{"formula": "LaAuGa", "sg": "P6₃/mmc", "xc": "LDA", "remark": "doubtful: it includes the strain energy of another functional's geometry", "formation enthalpy [eV per atom]": -0.78}
{"formula": "Zr₂MoC₂", "sg": "P-6m2", "xc": "BEEF-vdW", "formation enthalpy [eV per atom]": -0.50}